Calculated properties

rev-vdW-DF2 predicts that CH on Se's site in free-standing monolayer 1T-ZrSe2 (remark: such values missed their lab check) has a (+1/−1) thermodynamic transition level above the valence band edge of -0.19 eV, a (+1/−1) thermodynamic transition level below the conduction band edge of 0.64 eV and a position of the +1/-1 defect transition level relative to E_vac of -5.95 eV. DD-r2SCAN gives the Li_Al-Si_Al associate in wurtzite AlN (most stable configuration of each charge state) (remark: not checked against measurements) a (0/−1) thermodynamic transition level above the valence band edge of 1.89 eV, a pressure dependence of the (0/-1) level above EV, d(ET − EV)/dP of -1 meV/GPa and a pressure coefficient of the depth of the (0/-1) charge transition level below the conduction band edge of 45 meV/GPa. HSEsol predicts that the Zn_Al-Zn_Al associate in alpha-Al₂O₃ (most stable configuration of each charge state) (remark: its two charges lie on unlike sites or axes; not checked against measurements) has a (0/−1) thermodynamic transition level above the valence band edge of 0.99 eV, a pressure dependence of the (0/-1) level above EV, d(ET − EV)/dP of 2 meV/GPa and a pressure coefficient of the depth of the (0/-1) charge transition level below the conduction band edge of 48 meV/GPa. HSE06 predicts that the point defect Ir_In in cubic indium aluminum phosphide (InAl₃P₄) (#215) (alloy with ordered site occupancies) (remark: spin-orbit coupling matters here, and is left out; less sure for a partly filled d or f shell; a charge may not be stable; the host's gap may be too narrow) has a (−1/−2) thermodynamic transition level above the valence band edge of 2.39 eV and a (−1/−2) thermodynamic transition level below the conduction band edge of 0.01 eV. HSE06 predicts that the point defect Ni_Al in CuAu-ordered GaAlAs₂ (alloy with ordered site occupancies) (remark: less sure for a partly filled d or f shell; a charge may not be stable; this method missed its lab check) has a (−1/−2) thermodynamic transition level above the valence band edge of 1.58 eV and a (−1/−2) thermodynamic transition level below the conduction band edge of 0.27 eV. G0W0 from r2SCAN + r2SCAN relaxation energies gives the point defect Ag_Ta in anosovite-type Ta₃N₅ (Wyckoff position 8f, coordinated by 6 N at 2.09 Å on average) (remark: less sure for a partly filled d or f shell; not converged with the cell's size; not checked against measurements) a (+4/+2) thermodynamic transition level above the valence band edge of 0.07 eV and a (+2/−2) thermodynamic transition level above the valence band edge of 1.20 eV. HSE06 predicts that the F_O-N_O associate in cubic Sc₂O₃ (most stable configuration of each charge state) (remark: not checked against measurements) has a (0/−1) thermodynamic transition level above the valence band edge of 5.58 eV, a pressure dependence of the (0/-1) level above EV, d(ET − EV)/dP of 21 meV/GPa and a pressure coefficient of the depth of the (0/-1) charge transition level below the conduction band edge of -13 meV/GPa. HSE06 predicts that the point defect Tiᵢ in tetragonal HfSiO₄ (#141) (remark: a lower state may be missing; less sure for a partly filled d or f shell; the host's gap may be too narrow; this method missed its lab check) has a (+4/+3) thermodynamic transition level above the valence band edge of 2.06 eV, a (+4/+3) thermodynamic transition level below the conduction band edge of 5.19 eV, a (+3/+2) thermodynamic transition level above the valence band edge of 3.40 eV, a (+3/+2) thermodynamic transition level below the conduction band edge of 3.85 eV, a (+2/+1) thermodynamic transition level above the valence band edge of 4.89 eV and a (+2/+1) thermodynamic transition level below the conduction band edge of 2.36 eV. HSE06 predicts that a vacancy of C next to interstitial H in C (Fd-3m) (net spin 0 μB at charge +1 and 1 μB at charge 0) (remark: may be a broken-symmetry spin state) has a (+1/0) thermodynamic transition level above the valence band edge of 0.56 eV and a (+1/0) thermodynamic transition level below the conduction band edge of 4.73 eV. HSE06 gives the Al_Zr-Y_Zr associate in hafnium zirconium oxide (HfZrO₄) (#7) (ordered alloy, lowest-energy configuration for each charge state) (remark: the pair may not be bound; its two charges lie on unlike sites or axes; not checked against measurements) a (0/−2) thermodynamic transition level above the valence band edge of 1.47 eV, a pressure dependence of the (0/-2) level above EV, d(ET − EV)/dP of -6 meV/GPa and a pressure coefficient of the depth of the (0/-2) charge transition level below the conduction band edge of 16 meV/GPa. HSE06 on r2SCAN geometries gives one additional Ag atom in an amorphous SiO₂ network carrying one OH group per six Si atoms (averaged over the lowest-energy site in each cell) (remark: not checked against measurements; the glass is a bond-switching model; an electronic state is unsure; this method may prefer other sites; inside a band) a (+2/+1) thermodynamic transition level above the valence band edge of -0.42 eV. HISS gives the Si_Ge-V_Ge associate in diamond-cubic Ge (overall spin moment 0 μB when the defect charge is 0, 1 μB when it is -1, metastable arrangement when it is -1) (remark: the spin is unsure; the pair isn't bound at some charges; this method missed its lab check) a (0/−1) thermodynamic transition level above the valence band edge of 0.27 eV and a (0/−1) thermodynamic transition level below the conduction band edge of 0.79 eV. r2SCAN with HSE06 band edges predicts that the point defect Pdᵢ in monoclinic Al₇BN₈ (#8) (alloy with ordered site occupancies) (remark: a lower state may be missing; less sure for a partly filled d or f shell; the host's gap may be too narrow) has a (+2/+1) thermodynamic transition level above the valence band edge of 0.91 eV, a (+2/+1) thermodynamic transition level below the conduction band edge of 4.18 eV, a (+1/0) thermodynamic transition level above the valence band edge of 1.68 eV and a (+1/0) thermodynamic transition level below the conduction band edge of 3.41 eV. HISS predicts that the Mg_Si-V_Si associate in 4H-SiC (both defects at cubic (k) sites of the Si sublattice, net magnetic moment 1 μB when the charge is +1 and 0 μB when it is 0) (remark: the spin is unsure; may be a broken-symmetry spin state; the same atoms are lower as another defect; this method missed its lab check) has a (+1/0) thermodynamic transition level above the valence band edge of 0.56 eV and a (+1/0) thermodynamic transition level below the conduction band edge of 3.12 eV. HSE06 predicts that the point defect Tiᵢ in rhombohedral Sb₂Te₃ (#166) (remark: an unsure finite-size correction; a lower state may be missing; spin-orbit coupling matters here, and is left out; less sure for a partly filled d or f shell; a charge may not be stable; this method missed its lab check) has a (+3/+2) thermodynamic transition level above the valence band edge of 0.18 eV. r2SCAN with HSE06 band edges predicts that Sn on Mg's site in MgAl2O4 spinel (Fd-3m) (remark: the host's gap may be too narrow) has a (+2/+1) thermodynamic transition level above the valence band edge of 4.05 eV, a (+2/+1) thermodynamic transition level below the conduction band edge of 3.13 eV, a (+1/0) thermodynamic transition level above the valence band edge of 4.61 eV and a (+1/0) thermodynamic transition level below the conduction band edge of 2.57 eV.